{"compound": "a-Sb₀.₄₉Te₀.₂₉Se₀.₂₂", "method": "r2SCAN+rVV10", "remark": "a learned potential made the glass", "dens. [g/cm³]": 5.74}
{"compound": "amorphous aluminum silicon oxynitride (Si/(Al+Si) = 0.42, N/(N+O) = 0.18)", "method": "r2SCAN+rVV10", "remark": "a learned potential made the glass", "mass density ρm [g/cm³]": 2.827, "elastic modulus (E) [GPa]": 131.467, "avg. CN of cations": 4.203, "average bond length d_avg [Å]": 1.756, "ΔE_form [eV atom⁻¹]": -2.691}
{"compound": "a-Mg₀.₂₉Zn₀.₂₉Ga₀.₂₃Hf₀.₁₉O₁.₃₀₅", "method": "r2SCAN+rVV10", "remark": "a learned potential made the glass", "dens. [g/cm³]": 5.75}
{"compound": "a-Si₀.₆La₀.₂₆Al₀.₁₄O₁.₈", "method": "r2SCAN+rVV10", "remark": "a learned potential made the glass", "dens. [g/cm³]": 3.62}